First-principles data

| Compound | Symmetry | Case | Functional | Remark | Result |
|---|---|---|---|---|---|
| CaCu2O2 | I41/amd | holes | r2SCAN with spin–orbit coupling | - | Seebeck coefficient (1e+18 cm⁻³ doping, 900 K) 795 uV/K; Seebeck coefficient (1e+19 cm⁻³ doping, 900 K) 598 uV/K; Seebeck coefficient (1e+20 cm⁻³ doping, 900 K) 400 uV/K; Seebeck coefficient (1e+21 cm⁻³ doping, 900 K) 206 uV/K |
| trigonal potassium hexafluorogermanate (K2GeF6) | P-3m1, No. 164 | electron carriers | HSE06 with spin–orbit coupling | - | Seebeck coefficient (1e+18 cm⁻³ doping, 900 K) -576 uV/K; Seebeck coefficient (1e+19 cm⁻³ doping, 900 K) -378 uV/K; Seebeck coefficient (1e+20 cm⁻³ doping, 900 K) -190 uV/K |
| Cu2CdGeSe4 | Pc | holes | r2SCAN with spin–orbit coupling | The undoped crystal's own electrons and holes change the coefficient by 10 μV/K or more up to 10¹⁸ per cm³ at 300 K, up to 10¹⁹ at 600 K and up to 10²⁰ at 900 K, and the second set's often at heavier doping and lower temperature too. Those values, of which some even have their sign reversed, hang on the gap, and on giving electrons and holes the same relaxation time. r2SCAN usually makes a gap too narrow. HSE06 gives these bands a gap of 0.85 eV | Seebeck coefficient (1e+18 cm⁻³ doping, 900 K) -117 uV/K; Seebeck coefficient (1e+19 cm⁻³ doping, 900 K) -43 uV/K; Seebeck coefficient (1e+20 cm⁻³ doping, 900 K) 259 uV/K; Seebeck coefficient (1e+21 cm⁻³ doping, 900 K) 134 uV/K |
| tetragonal AgBS2 | I-42d, No. 122 | positive charge carriers (holes) | r2SCAN with spin–orbit coupling | - | Seebeck coefficient (1e+18 cm⁻³ doping, 900 K) 820 uV/K; Seebeck coefficient (1e+19 cm⁻³ doping, 900 K) 622 uV/K; Seebeck coefficient (1e+20 cm⁻³ doping, 900 K) 424 uV/K; Seebeck coefficient (1e+21 cm⁻³ doping, 900 K) 232 uV/K |
| Rh(SO4)F | P-1 | holes | r2SCAN with spin–orbit coupling | The undoped crystal's own electrons and holes change the coefficient by 10 μV/K or more up to 10¹⁸ per cm³ at 900 K, and the second set's often at heavier doping and lower temperature too. Those values hang on the gap, and on giving electrons and holes the same relaxation time. r2SCAN usually makes a gap too narrow. HSE06 gives these bands a gap of 3.23 eV | Seebeck coefficient (1e+18 cm⁻³ doping, 900 K) 817 uV/K; Seebeck coefficient (1e+19 cm⁻³ doping, 900 K) 649 uV/K; Seebeck coefficient (1e+20 cm⁻³ doping, 900 K) 451 uV/K; Seebeck coefficient (1e+21 cm⁻³ doping, 900 K) 252 uV/K |
| rock-salt CsH | Fm-3m | holes | r2SCAN with spin–orbit coupling | - | Seebeck coefficient (1e+18 cm⁻³ doping, 900 K) 729 uV/K; Seebeck coefficient (1e+19 cm⁻³ doping, 900 K) 531 uV/K; Seebeck coefficient (1e+20 cm⁻³ doping, 900 K) 335 uV/K; Seebeck coefficient (1e+21 cm⁻³ doping, 900 K) 158 uV/K |
| trigonal ZrSn2O6 | P-31m, No. 162 | electron carriers | HSE06 with spin–orbit coupling | - | Seebeck coefficient (1e+18 cm⁻³ doping, 900 K) -561 uV/K; Seebeck coefficient (1e+19 cm⁻³ doping, 900 K) -367 uV/K; Seebeck coefficient (1e+20 cm⁻³ doping, 900 K) -207 uV/K; Seebeck coefficient (1e+21 cm⁻³ doping, 900 K) -144 uV/K |
| wurtzite GaN | P63mc | holes | r2SCAN with spin–orbit coupling | - | Seebeck coefficient (1e+18 cm⁻³ doping, 900 K) 767 uV/K; Seebeck coefficient (1e+19 cm⁻³ doping, 900 K) 569 uV/K; Seebeck coefficient (1e+20 cm⁻³ doping, 900 K) 372 uV/K; Seebeck coefficient (1e+21 cm⁻³ doping, 900 K) 184 uV/K |
| orthorhombic AgIn2SbTe2 | Cmc2_1, No. 36 | positive charge carriers (holes) | r2SCAN with spin–orbit coupling | The undoped crystal's own electrons and holes change the coefficient by 10 μV/K or more up to 10¹⁸ per cm³ at 300 K, up to 10¹⁹ at 600 K and up to 10²⁰ at 900 K, and the second set's often at heavier doping and lower temperature too. Those values, of which some even have their sign reversed, hang on the gap, and on giving electrons and holes the same relaxation time. r2SCAN usually makes a gap too narrow. HSE06 gives these bands a gap of 0.35 eV | Seebeck coefficient (1e+18 cm⁻³ doping, 900 K) -102 uV/K; Seebeck coefficient (1e+19 cm⁻³ doping, 900 K) -6 uV/K; Seebeck coefficient (1e+20 cm⁻³ doping, 900 K) 206 uV/K; Seebeck coefficient (1e+21 cm⁻³ doping, 900 K) 80 uV/K |
| Ca2SiB2O7 | P-421m | electrons | r2SCAN with spin–orbit coupling | - | Seebeck coefficient (1e+18 cm⁻³ doping, 900 K) -578 uV/K; Seebeck coefficient (1e+19 cm⁻³ doping, 900 K) -381 uV/K; Seebeck coefficient (1e+20 cm⁻³ doping, 900 K) -195 uV/K; Seebeck coefficient (1e+21 cm⁻³ doping, 900 K) -75 uV/K |
| rhombohedral BaMg2(PO4)2 | R-3, No. 148 | positive charge carriers (holes) | r2SCAN with spin–orbit coupling | - | Seebeck coefficient (1e+18 cm⁻³ doping, 900 K) 845 uV/K; Seebeck coefficient (1e+19 cm⁻³ doping, 900 K) 647 uV/K; Seebeck coefficient (1e+20 cm⁻³ doping, 900 K) 449 uV/K; Seebeck coefficient (1e+21 cm⁻³ doping, 900 K) 251 uV/K |
| rhombohedral K3(CO3)F | R-3c, No. 167 | electron carriers | r2SCAN with spin–orbit coupling | - | Seebeck coefficient (1e+18 cm⁻³ doping, 900 K) -567 uV/K; Seebeck coefficient (1e+19 cm⁻³ doping, 900 K) -370 uV/K; Seebeck coefficient (1e+20 cm⁻³ doping, 900 K) -183 uV/K |
| orthorhombic K2AuP | Cmcm, No. 63 | electron carriers | HSE06 with spin–orbit coupling | - | Seebeck coefficient (1e+18 cm⁻³ doping, 900 K) -539 uV/K; Seebeck coefficient (1e+19 cm⁻³ doping, 900 K) -343 uV/K; Seebeck coefficient (1e+20 cm⁻³ doping, 900 K) -169 uV/K; Seebeck coefficient (1e+21 cm⁻³ doping, 900 K) -71 uV/K |
| tetragonal BaSrOTe | P4/nmm, No. 129 | electron carriers | r2SCAN with spin–orbit coupling | - | Seebeck coefficient (1e+18 cm⁻³ doping, 900 K) -534 uV/K; Seebeck coefficient (1e+19 cm⁻³ doping, 900 K) -337 uV/K; Seebeck coefficient (1e+20 cm⁻³ doping, 900 K) -154 uV/K |
| 3R-zirconium dichloride | - | positive charge carriers (holes) | r2SCAN with spin–orbit coupling | The undoped crystal's own electrons and holes change the coefficient by 10 μV/K or more up to 10¹⁸ per cm³ at 900 K, and the second set's often at heavier doping and lower temperature too. Those values hang on the gap, and on giving electrons and holes the same relaxation time. r2SCAN usually makes a gap too narrow. HSE06 gives these bands a gap of 1.36 eV | Seebeck coefficient (1e+18 cm⁻³ doping, 900 K) 392 uV/K; Seebeck coefficient (1e+19 cm⁻³ doping, 900 K) 494 uV/K; Seebeck coefficient (1e+20 cm⁻³ doping, 900 K) 304 uV/K; Seebeck coefficient (1e+21 cm⁻³ doping, 900 K) 119 uV/K |
| monoclinic Ag2HgSnTe2Se2 | C2, No. 5 | positive charge carriers (holes) | r2SCAN with spin–orbit coupling | The undoped crystal's own electrons and holes change the coefficient by 10 μV/K or more up to 10¹⁹ per cm³ at 300 K, up to 10¹⁹ at 600 K and up to 10²⁰ at 900 K, and the second set's often at heavier doping and lower temperature too. Those values, of which some even have their sign reversed, hang on the gap, and on giving electrons and holes the same relaxation time. r2SCAN usually makes a gap too narrow. HSE06 gives these bands a gap of 0.32 eV | Seebeck coefficient (1e+18 cm⁻³ doping, 900 K) -86 uV/K; Seebeck coefficient (1e+19 cm⁻³ doping, 900 K) -37 uV/K; Seebeck coefficient (1e+20 cm⁻³ doping, 900 K) 214 uV/K; Seebeck coefficient (1e+21 cm⁻³ doping, 900 K) 132 uV/K |
| orthorhombic MgCuP | Pnma, No. 62 | positive charge carriers (holes) | r2SCAN with spin–orbit coupling | The undoped crystal's own electrons and holes change the coefficient by 10 μV/K or more up to 10¹⁸ per cm³ at 300 K, up to 10¹⁹ at 600 K and up to 10²⁰ at 900 K, and the second set's often at heavier doping and lower temperature too. Those values, of which some even have their sign reversed, hang on the gap, and on giving electrons and holes the same relaxation time. r2SCAN usually makes a gap too narrow. HSE06 gives these bands a gap of 0.50 eV | Seebeck coefficient (1e+18 cm⁻³ doping, 900 K) -5 uV/K; Seebeck coefficient (1e+19 cm⁻³ doping, 900 K) 48 uV/K; Seebeck coefficient (1e+20 cm⁻³ doping, 900 K) 200 uV/K; Seebeck coefficient (1e+21 cm⁻³ doping, 900 K) 88 uV/K |
| monoclinic Ba4Bi2O | P2_1/m, No. 11 | positive charge carriers (holes) | HSE06 with spin–orbit coupling | - | Seebeck coefficient (1e+18 cm⁻³ doping, 900 K) 70 uV/K; Seebeck coefficient (1e+19 cm⁻³ doping, 900 K) 378 uV/K; Seebeck coefficient (1e+20 cm⁻³ doping, 900 K) 212 uV/K; Seebeck coefficient (1e+21 cm⁻³ doping, 900 K) 59 uV/K |
| trigonal MgZn2O3 | P-3m1, No. 164 | positive charge carriers (holes) | r2SCAN with spin–orbit coupling | - | Seebeck coefficient (1e+18 cm⁻³ doping, 900 K) 910 uV/K; Seebeck coefficient (1e+19 cm⁻³ doping, 900 K) 712 uV/K; Seebeck coefficient (1e+20 cm⁻³ doping, 900 K) 514 uV/K; Seebeck coefficient (1e+21 cm⁻³ doping, 900 K) 317 uV/K |
| tetragonal copper(I) vanadate (Cu3VO4) | I-42m, No. 121 | electron carriers | r2SCAN with spin–orbit coupling | The undoped crystal's own electrons and holes change the coefficient by 10 μV/K or more up to 10¹⁹ per cm³ at 600 K and up to 10¹⁹ at 900 K, and the second set's often at heavier doping and lower temperature too. Those values hang on the gap, and on giving electrons and holes the same relaxation time. r2SCAN usually makes a gap too narrow. HSE06 gives these bands a gap of 1.79 eV | Seebeck coefficient (1e+18 cm⁻³ doping, 900 K) -211 uV/K; Seebeck coefficient (1e+19 cm⁻³ doping, 900 K) -218 uV/K; Seebeck coefficient (1e+20 cm⁻³ doping, 900 K) -184 uV/K; Seebeck coefficient (1e+21 cm⁻³ doping, 900 K) -83 uV/K |
| hexagonal holmium hydroxide | - | electron carriers | r2SCAN with spin–orbit coupling | - | Seebeck coefficient (1e+18 cm⁻³ doping, 900 K) -567 uV/K; Seebeck coefficient (1e+19 cm⁻³ doping, 900 K) -370 uV/K; Seebeck coefficient (1e+20 cm⁻³ doping, 900 K) -184 uV/K; Seebeck coefficient (1e+21 cm⁻³ doping, 900 K) -54 uV/K |
| chalcopyrite beryllium silicon nitride | - | positive charge carriers (holes) | HSE06 with spin–orbit coupling | - | Seebeck coefficient (1e+18 cm⁻³ doping, 900 K) 834 uV/K; Seebeck coefficient (1e+19 cm⁻³ doping, 900 K) 635 uV/K; Seebeck coefficient (1e+20 cm⁻³ doping, 900 K) 437 uV/K; Seebeck coefficient (1e+21 cm⁻³ doping, 900 K) 243 uV/K |
| rhombohedral Cd5TeS4 | R3m, No. 160 | electron carriers | r2SCAN with spin–orbit coupling | The undoped crystal's own electrons and holes change the coefficient by 10 μV/K or more up to 10¹⁸ per cm³ at 300 K, up to 10¹⁹ at 600 K and up to 10¹⁹ at 900 K, and the second set's often at heavier doping and lower temperature too. Those values hang on the gap, and on giving electrons and holes the same relaxation time. r2SCAN can close a real gap. HSE06 gives these bands a gap of 0.31 eV | Seebeck coefficient (1e+18 cm⁻³ doping, 900 K) -62 uV/K; Seebeck coefficient (1e+19 cm⁻³ doping, 900 K) -88 uV/K; Seebeck coefficient (1e+20 cm⁻³ doping, 900 K) -75 uV/K |
| tetragonal gallium(III) telluride (Ga2Te3) | I4_1md, No. 109 | positive charge carriers (holes) | r2SCAN with spin–orbit coupling | The undoped crystal's own electrons and holes change the coefficient by 10 μV/K or more up to 10¹⁸ per cm³ at 900 K, and the second set's often at heavier doping and lower temperature too. Those values hang on the gap, and on giving electrons and holes the same relaxation time. r2SCAN usually makes a gap too narrow. HSE06 gives these bands a gap of 1.41 eV | Seebeck coefficient (1e+18 cm⁻³ doping, 900 K) 560 uV/K; Seebeck coefficient (1e+19 cm⁻³ doping, 900 K) 402 uV/K; Seebeck coefficient (1e+20 cm⁻³ doping, 900 K) 226 uV/K; Seebeck coefficient (1e+21 cm⁻³ doping, 900 K) 93 uV/K |